First-principles data

Crystal & Symmetry & System & Theory & Remark & Result \\
\hline
half-Heusler NbIrGe & - & neutral interstitial Li atom (Liᵢ), calculated in a cell of 24 atoms & OFR2 & doubtful & cell spin magnetic moment 0.099 μB; max. atomic spin moment m_s 0.013 μB \\
tetragonal germanium disulfide & I4̄2d & Be on the Ge site (Be_Ge), 1 of 10 replaced & AM05 & - & cell spin magnetic moment 2 μB; max. atomic spin moment m_s 0.257 μB \\
Cd2Zn2SSe3 & P3m1 & Bi substituting for Se (next to 4 Zn), 1 in 12 & hybrid DFT (HSE06) & doubtful: a missing or small moment may come from starting with too little spin, or none & cell spin magnetic moment 0.000 μB; max. atomic spin moment m_s 0.000 μB \\
monoclinic La₂MoO₆ & P2₁/c & neutral missing O atom (V_O) (site 3 of 3), calculated in a cell of 36 atoms & DFT (PBEsol) & doubtful: two programs disagree under PBEsol & cell spin magnetic moment 0.000 μB; max. atomic spin moment m_s 0.370 μB \\
rhombohedral Be₂H₄BNO₃F₂ & R3 & Sn on the B site (Sn_B), 1 of 4 replaced & r²SCAN+rVV10 & - & cell spin magnetic moment 1 μB; max. atomic spin moment m_s 0.147 μB \\
trigonal Be₃HgZn₂Te₆ & P3m1 & neutral missing Be atom (V_Be) (site 2 of 3), calculated in a cell of 36 atoms & DFT (r2SCAN) & doubtful: the moment doesn't fit the electron count, so bands are partly filled on this k-mesh & cell spin magnetic moment 0.657 μB; max. atomic spin moment m_s 0.082 μB \\
alpha-PbO2-type tin dioxide & - & Be on the Sn site (Be_Sn), 1 of 8 replaced & AM05 & - & cell spin magnetic moment 2 μB; max. atomic spin moment m_s 0.499 μB \\
tetragonal SrCu₂O₂ & I4₁/amd & Rh on the Cu site (Rh_Cu), 1 of 12 replaced & DFT (r2SCAN) & doubtful: the cell isn't fully relaxed & cell spin magnetic moment 0.000 μB; max. atomic spin moment m_s 0.249 μB \\
rhombohedral NaAlPb₂O₆ & R3 & neutral Al-on-Pb antisite (Al_Pb) (site 2 of 2), calculated in a cell of 40 atoms & mBJ & - & cell spin magnetic moment 1 μB; max. atomic spin moment m_s 0.327 μB \\
orthorhombic magnesium sulfide & Pmmn & Bi on the Mg site (Bi_Mg) (site 2 of 2), 1 of 24 replaced & DFT-LDA & - & cell spin magnetic moment 1 μB; max. atomic spin moment m_s 0.530 μB \\
hexagonal Ta₂WVS₈ & P6̄m2 & Br on the S site (Br_S) (site 4 of 4), 1 of 24 replaced & r²SCAN+D3(BJ) & doubtful & cell spin magnetic moment 4.808 μB \\
tetragonal MnFe₂Al & I4/mmm & Ge on the Al site (Ge_Al), 1 of 8 replaced & DFT (PBEsol) & doubtful & cell spin magnetic moment 0.474 μB; max. atomic spin moment m_s 2.267 μB \\
tetragonal BeGaAlSe₄ & I4̄ & neutral missing Al atom (V_Al), calculated in a cell of 56 atoms & WC & - & cell spin magnetic moment 2.99 μB; max. atomic spin moment m_s 0.236 μB \\
monoclinic potassium tantalate & C2/m & neutral interstitial Li atom (Liᵢ), calculated in a cell of 30 atoms & DFT (r2SCAN) & - & cell spin magnetic moment 1 μB \\
Ge3N4 & P31c & Rh substituting for Ge (site 2 of 2), 1 in 12 & DFT (r2SCAN) & - & cell spin magnetic moment 1 μB; max. atomic spin moment m_s 0.463 μB \\
Mo₂S₂SeTe & - & P on the Se site (P_Se) in a sheet, 1 of 6 replaced & DFT-LDA & - & cell spin magnetic moment 0.991 μB; max. atomic spin moment m_s 0.352 μB \\